DFT results

| Compound | Space group | Case | Method | Remark | Computed band gap [eV] |
|---|---|---|---|---|---|
| Mn-Co-In compound MnCo$_{2}$In | Fm-3m, No. 225 | - | OFR2 | - | 0.00 |
| Na₂UF₆ | No. 150 | - | PBEsol+U | doubtful | 0.00 |
| CuAlSTe | Ama2, No. 40 | - | vdW-DF-cx | - | 0.00 |
| Cr-Rh-Zn compound CrRh$_{12}$Zn$_{3}$ | P4/mmm, No. 123 | with the lattice vectors of CrPt$_{12}$Zn$_{3}$ | GGA-PBEsol | - | 0.00 |
| In3Ga4Sb6As | Cm | - | r²SCAN | - | 0.00 |
| Hf2RuPdAs2 | I-42d | - | HLE16 | - | 0.43 |
| CuGeSe$_{2}$ | R-3m, No. 166 | - | HSE | - | 0.00 |
| potassium scandium selenide (KScSe$_{2}$) | P3m1, No. 156 | - | HSE | - | 2.56 |
| ordered Ba$_{0.75}$Ca$_{0.25}$S | P4/mmm, No. 123 | with the lattice vectors of Ba$_{3}$CaSe$_{4}$ | HSE | - | 3.24 |
| CaWO4 | I41/a | -3% uniaxial strain along [001] | revTPSS | - | 4.10 |
| palladium platinum silicide (PdPt$_{3}$Si$_{4}$) | P-1, No. 2 | uniaxial [100] strain of -4.5%, laterally clamped | HSE | - | 0.00 |
| VTe | Cmcm | +2% biaxial strain in the (001) plane | HSE12s | - | 0.40 |
| LaFCl$_{2}$ | R3m, No. 160 | - | B3LYP | - | 6.28 |
| Y-Zn-Ga compound Y$_{3}$Zn$_{2}$Ga | P-3m1, No. 164 | (0001)-plane biaxial strain: +0.8% | rMS-RPBEl | - | 0.00 |
| Hf-Ta-W compound HfTa$_{4}$W$_{5}$ | P4/mmm, No. 123 | under +2.4% shear between [100] and [001] | r²SCAN | - | 0.00 |
| InGa$_{3}$As$_{3}$Bi | R3m, No. 160 | - | r²SCAN | - | 0.00 |